compound  space group  system  method  remark  workfunction [eV]
L12 Pt₃Sn(311) surface  No. 221  t_film = 3.6 Å  r2SCAN+D3(BJ)-ATM+SOC  -  4.94
Ca₂Pd₃Sb₂(100) surface  No. 12  t_film = 14.9 Å  DFT-PBEsol  -  3.67
NaReF₆(001) surface  No. 225  t_film = 8.4 Å  DFT (LDA)  -  6.11
RhPt2Bi4  C2/m  (001) surface, 18.2 Å film  hybrid DFT (HSE06)  -  4.27
VIr₈  -  film with its surfaces parallel to the (110) planes, around 11 Å thick, {100} surface in the parent cubic setting, substitutional Co on the outermost Ir sites  DFT (r2SCAN)  doubtful  4.09
CuNiO2  C2/m  (100) surface, 12.1 Å film  TASK  doubtful  4.15
Y₂Au₂Bi(100) surface  No. 127  t_film = 11.8 Å  MS-PBEl  -  3.50
MgNb₂Ir₃(101) surface  No. 123  t_film = 11.3 Å  DFT (r2SCAN)  -  4.12
Hf₂VC₃(110) surface  No. 139  t_film = 9.0 Å  r2SCAN+SOC  -  3.72
CoNi₂  -  film with its surfaces parallel to the (0001) planes, around 12 Å thick, {111} surface in the parent cubic setting, substitutional Fe on the outermost Ni sites  PBEsol+SOC  -  5.26
Rb3Bi  -  (110) film, about 10 Å thick, with Na for the outermost Rb  DFT (LDA)  doubtful  3.24
Sr₄IrPd(001) surface  No. 15  t_film = 9.6 Å  MS-B86bl  -  2.42
W₂IrRh  -  film with its surfaces parallel to the (110) planes, t ≈ 8 Å, outermost Rh atoms replaced with Cu  DFT-PBEsol  -  4.62
TaWSi  -  film with its surfaces parallel to the (010) planes, thickness ≈ 9 Å, indexed as {100} in the underlying tetragonal cell, Mo substituted for the outermost Ta  DFT (r2SCAN)  -  4.09
Ti₂Sn₃S₆Se₄  No. 12  nanosheet, 1L  rVV10  -  6.06
Co₂Pd(10-10) surface  No. 189  t_film = 15.5 Å  hybrid DFT (HSE06)  -  4.30
MnPdP(100) surface  No. 129  t_film = 9.1 Å  DFT (r2SCAN)  -  4.42
BaCuAs(100) surface  No. 109  t_film = 8.8 Å  DFT (r2SCAN)  -  2.66
Ti₂Ta₅(100) surface  No. 139  t_film = 6.5 Å  DFT (r2SCAN)  doubtful: the cells may differ in a second way, such as a distortion that only some of them made, so their differences needn't come from the stated change  3.77
MnPt₃Cu(010) surface  No. 63  t_film = 9.2 Å  DFT-PBEsol  not the ground state  5.55
Ti₃Mo₂Pt(110) surface  No. 123  t_film = 4.4 Å  DFT (LDA)  -  4.28
Pt8PdAl2  C2/m  (001) surface, 17.8 Å film  r2SCAN+SOC  -  4.96
Pd₇Ni₅  -  film with its surfaces parallel to the (100) planes, t ≈ 11 Å, outermost Ni atoms replaced with Au  DFT (r2SCAN)  -  4.97
Sc₄InGeC₂(11-20) surface  No. 187  t_film = 8.2 Å  DFT-PBEsol  -  2.91
MoSi2  -  (101) film, about 12 Å thick, with As for the outermost Si  PBEsol+SOC  -  4.74
MnB₄ (manganese tetraboride)  -  film with its surfaces parallel to the (010) planes, t ≈ 11 Å, outermost B atoms replaced with C  HISS  doubtful  5.86
InBi (indium monobismuthide)  No. 87  (100) face, t_film = 12.0 Å  DFT (r2SCAN)  -  3.95
RhAuIn4  P4/mmm  (101) surface, 3.7 Å film  DFT (r2SCAN)  -  4.01
Nb₄W₃Mo₂(10-10) surface  No. 164  t_film = 3.9 Å  DFT-PBEsol  -  4.21
GdScGe(100) surface  No. 139  t_film = 6.3 Å  hybrid DFT (HSE06)  -  3.59
La₄Ag₃Sn(100) surface  No. 139  t_film = 8.1 Å  DFT (r2SCAN)  -  3.10
ZrRhAs(010) surface  No. 62  t_film = 7.8 Å  hybrid DFT (HSE06)  -  4.27